First-principles data

AlI adsorbed on Al/Co-terminated CoAl(110) precovered with 6.6 O per nm², 0.91 nm² cell by rev-vdW-DF2 → minimum adsorbate–surface Al–Co distance 2.50 Å, nearest-neighbour distance from adsorbate Al to surface Al 2.69 Å, Al–I bond length in the adsorbate 2.46 Å